{"compound": "NiFe2AsTe2", "space_group": "P63/mmc", "method": "r²SCAN", "remark": "the magnetic order is undecided", "largest site-resolved magnetic moment [μB]": 2.84, "magnetic polarization J [T]": 0.07, "unsigned degree of spin polarisation at EF [%]": 7, "magnetic energy difference ΔE = E_other − EFM (lowest-energy other order) [meV per magnetic atom]": -25}
{"compound": "CoSi₂TcTh", "space_group": "Cccm, #66", "method": "r²SCAN", "remark": "the magnetic order is undecided", "largest site-resolved magnetic moment [μB]": 0.60, "magnetic polarization J [T]": 0.00, "unsigned degree of spin polarisation at EF [%]": 0.00, "magnetic energy difference ΔE = E_other − EFM (lowest-energy other order) [meV per magnetic atom]": -2}
{"compound": "FeRhAl2", "space_group": "I4/mmm", "method": "r²SCAN", "largest site-resolved magnetic moment [μB]": 2.16, "magnetic polarization J [T]": 0.00, "unsigned degree of spin polarisation at EF [%]": 0.00}
{"compound": "O₆RuSr₃", "space_group": "P2₁/c, #14", "method": "r²SCAN", "remark": "the magnetic order is undecided", "largest site-resolved magnetic moment [μB]": 1.09, "magnetic polarization J [T]": 0.16, "unsigned degree of spin polarisation at EF [%]": 100, "magnetic energy difference ΔE = E_other − EFM (lowest-energy other order) [meV per magnetic atom]": 0.0}
{"compound": "TcIn14Al16SnSb32", "space_group": "P-42m", "method": "r2SCAN+rVV10", "largest site-resolved magnetic moment [μB]": 3.05, "magnetic polarization J [T]": 0.03}
{"compound": "CdCu₅H₄O₂₄Si₈", "space_group": "P1̄, #2", "method": "r2SCAN+U+rVV10", "remark": "the magnetic order is undecided", "largest site-resolved magnetic moment [μB]": 0.76, "magnetic polarization J [T]": 0.03, "magnetic energy difference ΔE = E_other − EFM (lowest-energy other order) [meV per magnetic atom]": -2}
{"compound": "BiMn₃", "space_group": "Pmmn, #59", "method": "r²SCAN", "largest site-resolved magnetic moment [μB]": 4.04, "magnetic polarization J [T]": 0.00, "unsigned degree of spin polarisation at EF [%]": 0.00, "magnetic energy difference ΔE = E_other − EFM (lowest-energy other order) [meV per magnetic atom]": -153}
{"compound": "Al₂CuO₄", "space_group": "I4₁/amd, #141", "method": "r2SCAN+U", "largest site-resolved magnetic moment [μB]": 0.75, "magnetic polarization J [T]": 0.00, "magnetic energy difference ΔE = E_other − EFM (lowest-energy other order) [meV per magnetic atom]": -4}
{"compound": "Ga₆InO₂₈Si₈Tc", "space_group": "P1, #1", "method": "r²SCAN", "largest site-resolved magnetic moment [μB]": 2.32, "magnetic polarization J [T]": 0.09}
{"compound": "AgHg₃Nd₂", "space_group": "Fmmm, #69", "method": "r²SCAN", "remark": "4f moments left out; the magnetic order is undecided", "largest site-resolved magnetic moment [μB]": 0.09, "magnetic polarization J [T]": 0.02, "unsigned degree of spin polarisation at EF [%]": 17, "magnetic energy difference ΔE = E_other − EFM (lowest-energy other order) [meV per magnetic atom]": 1}
{"compound": "CuIr2O6", "space_group": "Cmmm", "method": "r²SCAN", "remark": "the magnetic order is undecided", "largest site-resolved magnetic moment [μB]": 0.67, "magnetic polarization J [T]": 0.00, "unsigned degree of spin polarisation at EF [%]": 0.00, "magnetic energy difference ΔE = E_other − EFM (lowest-energy other order) [meV per magnetic atom]": -6}
{"compound": "Eu2Co17", "space_group": "R-3m", "method": "r²SCAN", "largest site-resolved magnetic moment [μB]": 6.76, "magnetic polarization J [T]": 0.75, "unsigned degree of spin polarisation at EF [%]": 70, "magnetic energy difference ΔE = E_other − EFM (lowest-energy other order) [meV per magnetic atom]": -59}